Simulation summary

pristine cubic TaN(100), distorted, Mo(C6H6)2 adsorbed, surface cell area 1.54 nm²
functional: r2SCAN+rVV10
remark: a lower, reacted state exists; a structure isn't fully relaxed; the ideal slab's distortion is peculiar to this cell
adsorption-induced change in cell dipole moment, positive with the positive end outward: 0.10 e Å
change in work function upon adsorption: -0.16 eV
ΔZPE for adsorption: -0.10 eV
ΔS_ads (harmonic, 250 °C, 1 bar): -166 J/(mol K)

bare Mo(110) surface, H2 adsorbed on a full inhibitor layer of HCOOH (bound by HCOOH → CHO2* + ½ H2; 7.2 per nm²), surface cell area 1.54 nm²
functional: r2SCAN+rVV10
adsorption-induced change in cell dipole moment, positive with the positive end outward: -0.03 e Å
change in work function upon adsorption: 0.04 eV
ΔZPE for adsorption: 0.07 eV
ΔS_ads (harmonic, 250 °C, 1 bar): -79 J/(mol K)

bare W(110) surface, H2O adsorbed on a full inhibitor layer of HCOOH (bound by HCOOH → CHO2* + ½ H2; 7.4 per nm²), surface cell area 1.48 nm²
functional: r2SCAN+rVV10
adsorption-induced change in cell dipole moment, positive with the positive end outward: -0.32 e Å
change in work function upon adsorption: 0.39 eV
ΔZPE for adsorption: 0.10 eV
ΔS_ads (harmonic, 250 °C, 1 bar): -136 J/(mol K)

surface-chlorinated (-111)-oriented monoclinic HfO2 carrying 2.3 terminally bound and 6.9 bridge-bonded Cl per nm², Mo(CO)6 adsorbed, surface cell area 1.31 nm²
functional: r2SCAN+rVV10
remark: includes the strain of a crowded layer
adsorption-induced change in cell dipole moment, positive with the positive end outward: 0.04 e Å
ΔZPE for adsorption: 0.01 eV
ΔS_ads (harmonic, 250 °C, 1 bar): -168 J/(mol K)

H/Si(110) (1 H on each first-layer Si), tetrakis(ethylmethylamido)hafnium adsorbed, surface cell area 1.25 nm²
functional: r2SCAN+rVV10
remark: crowded by its periodic images
adsorption-induced change in cell dipole moment, positive with the positive end outward: 0.14 e Å
ΔZPE for adsorption: 0.01 eV
ΔS_ads (harmonic, 250 °C, 1 bar): -212 J/(mol K)

hydroxylated (0001) surface of wurtzite ZnO with 5.6 bridging OH groups per nm², MoOCl4 adsorbed, surface cell area 1.08 nm²
functional: r2SCAN+rVV10
remark: a lower, reacted state exists; includes a rearrangement of the surface; the polar slab has an unscreened field
adsorption-induced change in cell dipole moment, positive with the positive end outward: -1.71 e Å
ΔZPE for adsorption: 0.08 eV

amorphous Ta2O5 surface bearing 4.7 OH groups per nm², bis(cyclopentadienyl)dihydridomolybdenum adsorbed, surface cell area 1.27 nm²
functional: r2SCAN+rVV10
remark: one patch of a glass that a learned potential made; the slab has a lower form
adsorption-induced change in cell dipole moment, positive with the positive end outward: 0.29 e Å
ΔZPE for adsorption: 0.04 eV
ΔS_ads (harmonic, 250 °C, 1 bar): -186 J/(mol K)

amorphous SiO2 with 4.1 OH per nm², H2O adsorbed on a full inhibitor layer of octylphosphonic acid (bound by OctPO3H2 + OH* → PC8H18O3* + H2O; 4.1 per nm²), 1.45 nm² cell
functional: r2SCAN+rVV10
remark: one patch of a glass that a learned potential made; the reference surface relaxed to a lower form; the slab has a lower form
adsorption-induced change in cell dipole moment, positive with the positive end outward: -0.02 e Å
ΔZPE for adsorption: 0.13 eV
ΔS_ads (harmonic, 250 °C, 1 bar): -171 J/(mol K)

bare (100) face of TiN, (cyclopentadienyl)tris(dimethylamido)zirconium adsorbed, surface cell area 1.16 nm²
functional: r2SCAN+rVV10
remark: crowded by its periodic images
adsorption-induced change in cell dipole moment, positive with the positive end outward: 0.17 e Å
change in work function upon adsorption: -0.29 eV
ΔZPE for adsorption: 0.13 eV
ΔS_ads (harmonic, 250 °C, 1 bar): -296 J/(mol K)

bare Ru(0001), bis(ethylcyclopentadienyl)manganese adsorbed, 1.01 nm² cell
functional: r2SCAN+rVV10
remark: crowded by its periodic images; the adsorbed molecule has a nearly broken bond
adsorption-induced change in cell dipole moment, positive with the positive end outward: 0.99 e Å
change in work function upon adsorption: -1.80 eV
ΔZPE for adsorption: -0.13 eV
ΔS_ads (harmonic, 250 °C, 1 bar): -264 J/(mol K)

Si0.5Ge0.5(100)-(2×1), with one H on each dimer atom, bis(ethylcyclopentadienyl)ruthenium adsorbed, 1.22 nm² cell
functional: r2SCAN+rVV10
remark: one random arrangement of the alloy
adsorption-induced change in cell dipole moment, positive with the positive end outward: 0.20 e Å
ΔZPE for adsorption: 0.00 eV
ΔS_ads (harmonic, 250 °C, 1 bar): -177 J/(mol K)

bare Co(0001) surface, H2 adsorbed on a full inhibitor layer of 3-hexyne (bound by hexyne → C6H9* + ½ H2; 3.4 per nm²), surface cell area 1.47 nm²
functional: r2SCAN+rVV10
adsorption-induced change in cell dipole moment, positive with the positive end outward: 0.00 e Å
change in work function upon adsorption: 0.00 eV
ΔZPE for adsorption: 0.03 eV
ΔS_ads (harmonic, 250 °C, 1 bar): -56 J/(mol K)

amorphous WO3 with 4.1 OH per nm² (a model of tungsten's native oxide), carrying the product of Mo(PhEt)2 → Mo(PhEt)* + PhEt, H2 adsorbed, surface cell area 1.46 nm²
functional: r2SCAN+rVV10
remark: one patch of a glass that a learned potential made; the precursor's own reaction is doubtful
adsorption-induced change in cell dipole moment, positive with the positive end outward: -0.01 e Å
ΔZPE for adsorption: 0.06 eV
ΔS_ads (harmonic, 250 °C, 1 bar): -80 J/(mol K)

wurtzite CoO(0001) with 5.7 bridging OH per nm² (a model of cobalt's native oxide), carrying the product of Ru(EtCp)2 → C14H17Ru* + H* (by C-H scission, and then H2O leaves to the gas, taking the surface's OH with it), H2 adsorbed, 1.40 nm² cell
functional: r2SCAN+rVV10
remark: the precursor's own reaction is doubtful
adsorption-induced change in cell dipole moment, positive with the positive end outward: 0.00 e Å
ΔZPE for adsorption: 0.05 eV
ΔS_ads (harmonic, 250 °C, 1 bar): -70 J/(mol K)

Al2O3 (amorphous, bare surface), (1-ethyl-1,4-cyclohexadiene)(ethylbenzene)ruthenium adsorbed, surface cell area 1.11 nm²
functional: r2SCAN+rVV10
remark: crowded by its periodic images; includes a rearrangement of the surface; one patch of a glass that a learned potential made
adsorption-induced change in cell dipole moment, positive with the positive end outward: 1.41 e Å
ΔZPE for adsorption: 0.08 eV
ΔS_ads (harmonic, 250 °C, 1 bar): -211 J/(mol K)

bare Cu(100), Mo(CO)6 adsorbed, 1.01 nm² cell
functional: r2SCAN+rVV10
adsorption-induced change in cell dipole moment, positive with the positive end outward: 0.17 e Å
change in work function upon adsorption: -0.31 eV
ΔZPE for adsorption: 0.00 eV

β-Si3N4(0001) with 6.0 OH and 6.0 NH per nm², carrying the product of O-H* + Ru(cymene)(chd) → O-Ru(cymene)(chd·H)*, H2 adsorbed, surface cell area 1.50 nm²
functional: r2SCAN+rVV10
remark: the slab has a lower form
adsorption-induced change in cell dipole moment, positive with the positive end outward: -0.01 e Å
ΔZPE for adsorption: 0.07 eV
ΔS_ads (harmonic, 250 °C, 1 bar): -80 J/(mol K)

bare (110) face of NiAl, MoF6 adsorbed, surface cell area 0.92 nm²
functional: r2SCAN+rVV10
remark: the adsorbed molecule has a nearly broken bond
adsorption-induced change in cell dipole moment, positive with the positive end outward: -0.52 e Å
change in work function upon adsorption: 1.02 eV
ΔZPE for adsorption: -0.01 eV
ΔS_ads (harmonic, 250 °C, 1 bar): -174 J/(mol K)